Computed values

Formula; Functional; Remark; log10(k_des/s⁻¹) at 200 °C; log10(k_des/s⁻¹) at 300 °C; log10(k_des/s⁻¹) at 400 °C
IrF3 adsorbed on Si-terminated IrSi(011) (axes b < a < c); detailed balance with unit sticking on r2SCAN+rVV10//rev-vdW-DF2; "the same calculation in rev-vdW-DF2 missed its lab check on binding energies; some starts fell apart, so it may be short-lived"; -39.3; -29.3; -22.3